First-principles data

tetragonal ReInAl$_2$ (No. 139), constrained to the MnInAl$_2$ lattice | DFT-r2SCAN | DOS within ~0.2 eV of E$_F$: 0.618 states/eV per atom | ⟨v$_F$⟩: 3.406 10⁵ m/s
Ti3Ir2CuGaAl2 (Amm2) | GAM | DOS within ~0.2 eV of E$_F$: 0.504 states/eV per atom
tetragonal SrZrPd$_2$ (No. 123), under biaxial strain of -1.5% in the (001) plane, other dimensions fixed | DFT-r2SCAN | DOS within ~0.2 eV of E$_F$: 0.629 states/eV per atom | energy difference ΔE with respect to the unstrained lattice: 5.989 meV per atom | average in-plane normal stress (+ tensile, − compressive): -2.946 GPa
cubic Zr$_3$MnO (No. 221) | PBEsol+SOC | DOS within ~0.2 eV of E$_F$: 0.927 states/eV per atom | maximum site-projected spin moment: 3.354 μB | maximum absolute local orbital moment: 0.007 μB